Formula  Space group  Case  Functional  Density of states N(E) averaged over approximately EF ± 0.2 eV [states/eV per atom]
NiPtSi2  Pmc2_1, #26  (010) facet, 11.5 Å thick layer  DFT-LDA  0.487